DFT results

compound	case	functional	remark	binding energy E_b of the aluminum 2p3/2 level with respect to the vacuum level of the surface without adsorbates (calibrated to one measured line) [eV]
pristine AlN(101̄0)	surface Al atom (bonded to 3 N, and to O of the adsorbate; level with the adsorbate-free surface's top heavy atom; Al-N 1.83 to 1.94 Å, Al-adsorbate O 1.90 Å) beside intact adsorbed CoCp(CO)2, θ = 1.08 nm⁻²	PBEsol ΔSCF on r²SCAN+rVV10 geometries	its lab check passed, but had no case like this; its calibration, in a metal, may not carry over	78.74
a-Al₂O₃ with F coverage of 7.2 nm⁻²	surface Al atom (bonded to 4 O and F, and to O of the adsorbate; 1.8 Å below the adsorbate-free surface's top heavy atom) beside intact adsorbed H2O2, θ = 0.90 nm⁻²	r²SCAN ΔSCF on r²SCAN+rVV10 geometries	its lab check passed, but had no case like this; one small patch, and a learned potential made the glass; the surface is metastable, as it has a lower form; its calibration, in a metal, may not carry over; a bond of the surface opens	81.88